tetragonal V5RhGe2 (P-4m2); DFT-r2SCAN (remark: metallic, and in good metals electrons carry most of the heat); Pugh's ratio B/G 1.92; longitudinal sound velocity 6.72 km/s; S-wave velocity V_S 3.73 km/s; average speed of sound 4.15 km/s; θ_D 522 K; minimum lattice thermal conductivity κ_min 1.4 W/m-K